- MgGa2Al6 in C2/m: r²SCAN (remark: metallic, and in good metals electrons carry most of the heat) bulk/shear modulus ratio 2.68, longitudinal elastic wave velocity (v_l) 5.63 km/s, transverse sound velocity 2.81 km/s, mean sound velocity v_m 3.15 km/s, θ_D 367 K, minimum lattice thermal conductivity 0.96 W/(m·K)
- CeHTe in P-6m2: r²SCAN electron DOS effective mass 1.4 m0, effective density of states in the conduction band at 300 K 4.1e+19 cm^-3, energy of the next same-spin conduction band above the lowest conduction band 0.04 eV, hole mass 16 m0, effective hole mass for density of states calculations 11 m0, effective density of states for holes at T = 300 K 8.9e+20 cm^-3
- AuN2Te in P-1: r²SCAN+rVV10 stiffness coefficient c11 50.2 GPa, stiffness coefficient c12 7.4 GPa, stiffness coefficient c13 5.9 GPa, stiffness coefficient c22 15.0 GPa, stiffness coefficient c23 7.0 GPa, stiffness coefficient c33 10.0 GPa
- LaHICl in P63mc: r²SCAN+rVV10 nearest-neighbour La–H distance 2.39 Å, nearest-neighbour La–Cl distance 2.93 Å, nearest-neighbour H–I distance 3.23 Å